Calculated properties

InSiO3 (P-31m), (11-20) facet, thickness t = 7.1 Å; DFT (LDA) (remark: doubtful: it includes the strain energy of another functional's geometry); surface energy σ 1.3 J/m²